First-principles data

Na3Er2TmO6 in C2/m by r2SCAN → volume 13 Å³ per atom
Pt5Ge in C2/m by r2SCAN → volume 15 Å³ per atom
BiPdCl6 (bismuth palladium chloride) in C2/m, no. 12 by r2SCAN+rVV10 → volume 29 Å³ per atom
LiTl2MnF6 in I4/mmm by r2SCAN+U → volume 14 Å³ per atom
intermetallic La2HfPd9 in P4/mmm, no. 123 by r2SCAN → volume 18 Å³ per atom
C9H14ClNO4S2 in P-1, no. 2 by r2SCAN+rVV10 → volume 10 Å³ per atom
intermetallic Ca2Rh3Ga in R-3m, no. 166 by r2SCAN → volume 18 Å³ per atom
NiPd5P (nickel palladium phosphide) in P4/mmm, no. 123 by r2SCAN → volume 15 Å³ per atom
AcAl2AmO6 (actinium aluminum americium oxide) in P4_2/ncm, no. 138 by r2SCAN → volume 11 Å³ per atom
GeSi in C2/m, no. 12 by r2SCAN → volume 22 Å³ per atom
GeNRu2Sr in Cmcm, no. 63 by r2SCAN → volume 16 Å³ per atom
C8H6IN3 in Pna21 by r2SCAN+rVV10 → volume 12 Å³ per atom
CaLa2GaN (calcium lanthanum gallium nitride) in P4/mmm, no. 123 by r2SCAN+rVV10 → volume 25 Å³ per atom
BaSrAgSn in F-43m by r2SCAN → volume 34 Å³ per atom
CsH6I3 in P-1, no. 2 by r2SCAN+rVV10 → volume 27 Å³ per atom
TiTaZn2 in P4/mmm by r2SCAN → volume 16 Å³ per atom